{"formula": "monoclinic PNH₃I₃", "sg": "Cm, #8", "xc": "optB86b-vdW", "net magnetization [μB/atom]": 0.00}
{"formula": "rhombohedral Ti₂CO", "sg": "R-3m, #166", "xc": "DFT (r2SCAN)", "net magnetization [μB/atom]": 0.00}
{"formula": "Sr2MnTeO6", "sg": "I4/m", "xc": "r2SCAN+U", "net magnetization [μB/atom]": 0.00}
{"formula": "tetragonal Mg₄TlPb", "sg": "P4/mmm, #123", "xc": "DFT (r2SCAN)", "net magnetization [μB/atom]": 0.00}
{"formula": "rhombohedral Na₃MoO₃F₃", "sg": "R3, #146", "xc": "DFT (r2SCAN)", "net magnetization [μB/atom]": 0.00}
{"formula": "Li2NiS2", "sg": "P-3m1", "xc": "r2SCAN+rVV10", "net magnetization [μB/atom]": 0.00}
{"formula": "cubic EuIrAgH₆", "sg": "F-43m, #216", "xc": "DFT (r2SCAN)", "net magnetization [μB/atom]": 0.78}
{"formula": "orthorhombic CsAgBr₂", "sg": "Cmcm, #63", "xc": "r2SCAN+rVV10", "net magnetization [μB/atom]": 0.00}